{"compound": "Cu2GaMnSe4", "space_group": "Ama2", "method": "SOGGA11", "remark": "not the ground state", "net spin moment [μB per atom]": 0.54}
{"compound": "Mn3NbZn8", "space_group": "P3m1", "system": "at 10 GPa", "method": "PBEsol", "N(E) within ~0.4 eV of E_F [states/eV per atom]": 0.562, "spin polarization near the Fermi level [%]": -31.05, "largest atomic spin magnetic moment [Bohr magnetons]": 3.053}